DFT results

Formula & Space group & Case & Functional & Result \\
\hline
CsCl-type MgRh & Pm$\bar{3}$m & (110)-oriented surface & the study of adsorption in the RPA (on RPBE's orbitals and structures) & RPA energy of atop CO relative to its most stable non-atop site -0.10 eV \\
Ho$_2$Pd$_2$Pb & Cmmm & (010)-oriented surface & the study of adsorption in the RPA (on RPBE's orbitals and structures) & RPA energy of atop CO relative to its most stable non-atop site 0.36 eV \\
Hf$_3$Ni$_2$Rh$_3$B & P$\bar{6}$2m & (10$\bar{1}$0)-oriented surface & the study of adsorption in the RPA (on RPBE's orbitals and structures) & RPA energy of atop CO relative to its most stable non-atop site 0.02 eV \\
L12 Pt$_3$In & - & (111)-oriented surface & the study of adsorption in the RPA (on RPBE's orbitals and structures) & RPA energy of atop CO relative to its most stable non-atop site 0.05 eV \\
TmIr & Pm-3m & (110) surface & the study of adsorption in the RPA (on RPBE's orbitals and structures) & RPA energy of atop CO relative to its most stable non-atop site -0.20 eV \\
Pd3AuPb2Bi2 & Cm & (001) surface & the study of adsorption in the RPA (on RPBE's orbitals and structures) & RPA energy of atop CO relative to its most stable non-atop site -0.22 eV; RPA energy of H at the top site relative to its most stable non-top site 0.12 eV \\
PrMgGe & I4/mmm & (001)-oriented surface & the study of adsorption in the RPA (on RPBE's orbitals and structures) & RPA energy of atop CO relative to its most stable non-atop site 0.15 eV \\
YNi$_2$Ge$_2$ & I4/mmm & (001)-oriented surface & the study of adsorption in the RPA (on RPBE's orbitals and structures) & RPA energy of atop CO relative to its most stable non-atop site 0.13 eV \\
ZrPd$_3$ & Pm$\bar{3}$m & (111)-oriented surface, sites: 2 & the study of adsorption in the RPA (on RPBE's orbitals and structures) & RPA energy of atop CO relative to its most stable non-atop site -0.04 eV \\
PmAg2Cd & Fm-3m & (110) surface & the study of adsorption in the RPA (on RPBE's orbitals and structures) & RPA energy of atop CO relative to its most stable non-atop site 0.35 eV \\
CaNi$_3$Al$_2$ & Cmmm & (010)-oriented surface, sites: 2 & the study of adsorption in the RPA (on RPBE's orbitals and structures) & RPA energy of atop CO relative to its most stable non-atop site 0.04 eV \\
Pt$_4$Si & P4/nmm & (001)-oriented surface & the study of adsorption in the RPA (on RPBE's orbitals and structures) & RPA energy of atop CO relative to its most stable non-atop site 0.34 eV \\
Pt$_2$Ag$_3$ & R$\bar{3}$m & (0001)-oriented surface, sites: 2 & the study of adsorption in the RPA (on RPBE's orbitals and structures) & RPA energy of atop CO relative to its most stable non-atop site -0.16 eV \\
Hf$_2$Nb$_2$C$_3$ & R$\bar{3}$m & (0001)-oriented surface, sites: 2 & the study of adsorption in the RPA (on RPBE's orbitals and structures) & RPA energy of atop CO relative to its most stable non-atop site 0.85 eV \\
LiNi$_3$Ga$_4$ & Im$\bar{3}$m & (110)-oriented surface, sites: 2 & the study of adsorption in the RPA (on RPBE's orbitals and structures) & RPA energy of atop CO relative to its most stable non-atop site -0.11 eV \\
ScZr$_2$N$_3$ & Immm & (101)-oriented surface & the study of adsorption in the RPA (on RPBE's orbitals and structures) & RPA energy of atop CO relative to its most stable non-atop site -0.12 eV \\